DFT results

[GFN1-xTB (tight binding)] HgPb4TeSe4 (I4/m): bulk modulus = 82 GPa
[PET-OMAD-S (machine-learned potential)] CuAuSrSi2 (I-4m2): bulk modulus = 91 GPa
[PET-OMAD-S (machine-learned potential)] CuBS2 (P21): bulk modulus = 70 GPa
[rigid-ion Morse (force field)] ZnZrO3 (R-3): bulk modulus = 148 GPa
[MACE-MPA-0 (machine-learned potential)] InRuBa2O6 (Fm-3m) (remark: not the ground state): bulk modulus = 131 GPa
[PBEsol] Li2Hg2TeSe (C2/m): bulk modulus = 20 GPa
[rigid-ion Morse (force field)] Mg2ZrO4 (Imma): bulk modulus = 145 GPa
[PET-MAD-S 1.6 (machine-learned potential)] Al3PtWTi (Amm2): bulk modulus = 159 GPa
[EAM (force field)] Ta10MoW (C2/m): bulk modulus = 207 GPa
[PBEsol] Ni3RuSi8 (Pm-3m): bulk modulus = 171 GPa
[MACE-MPA-0 (machine-learned potential)] Hf2NbSiC4 (P3m1): bulk modulus = 140 GPa
[PBEsol] AlInAsSb (Pmmn): bulk modulus = 63 GPa
[PBEsol] ordered TaGe0.5Si1.5 (Cm): bulk modulus = 185 GPa
[PBEsol] Cu2TiGe (P4/mmm): bulk modulus = 148 GPa
[HSE06] WSi5C6 (P3m1): bulk modulus = 238 GPa
[SevenNet-l3i5+D3(BJ) (machine-learned potential)] NaSr2AsO (P4/mmm): bulk modulus = 49 GPa
[PBEsol] Ga4InAlP2As4 (C222): bulk modulus = 72 GPa
[PBEsol] Al6PAs2Sb3 (P3m1): bulk modulus = 62 GPa
[PBEsol] SnCuMgLi (F-43m): bulk modulus = 64 GPa
[PET-OMat-S (machine-learned potential)] CoRhBaSb2 (I-4m2): bulk modulus = 45 GPa
[PBEsol] C4Nb7Mo (P3m1): bulk modulus = 239 GPa
[PBEsol] NaCuC2 (P4/mmm): bulk modulus = 46 GPa
[PBEsol] NaLiSn2Cl6 (R3): bulk modulus = 16 GPa
[PBEsol] PbSn2Pt3 (R32): bulk modulus = 134 GPa
[MACE-MPA-0 (machine-learned potential)] KSeBiS (Cm) (remark: doubtful: the cell is unstable against strain in DFT): bulk modulus = 11 GPa
[MACE-MPA-0+D3(BJ) (machine-learned potential)] Zn4CsP2As (P4/mmm): bulk modulus = 39 GPa
[PBEsol] BiLiTe2 (R-3m): bulk modulus = 35 GPa
[PBEsol] InGa5Sb6 (P3m1): bulk modulus = 49 GPa
[PBEsol] AlCa2Sr (P4mm): bulk modulus = 23 GPa
[PBEsol] CuLi2AsS4 (I-42m): bulk modulus = 49 GPa
[MACE-MPA-0 (machine-learned potential)] CrCu3Se4 (P-43m): bulk modulus = 24 GPa
[SevenNet-l3i5 (machine-learned potential)] Sc2Ba2O5 (C2/m): bulk modulus = 74 GPa